Calculated properties

When a parallel bilayer of WSi2N4 midway between AbBcBbA BcCaCcB and AbBcBbA CaAbAaC stacking (at +4% biaxial strain, sites lettered from the bottom, anions in capitals) is calculated with LDA (remark: not checked against measurements), the energy relative to AbBcBbA BcCaCcB stacking is 15.39 meV per unit cell and the interlayer spacing between the facing atomic planes is 3.078 Å.